Calculated properties

With TASK, we obtain for an O vacancy with added 2 F near the interface of amorphous SiO2 on amorphous InGaZnO4 (5.6 Å into the amorphous SiO2 from interface 1) (remark: one site in one model; shallow levels aren't counted) a stable charge with the Fermi level at the VBM of amorphous InGaZnO4 of 1 e and a stable charge with the Fermi level at the CBM of amorphous InGaZnO4 of 0.00 e. Calculations on N replacing O near the interface of an amorphous Al2O3 layer on amorphous InGaZnO4 (2.5 Å into the amorphous InGaZnO4 from interface 1) with DFT (r2SCAN) (remark: one site in one model; shallow levels aren't counted; includes a wider rearrangement of the stack; its depth differs with its charge) yield a stable charge with the Fermi level at the VBM of amorphous InGaZnO4 of 3 e and a stable charge with the Fermi level at the CBM of amorphous InGaZnO4 of -1 e.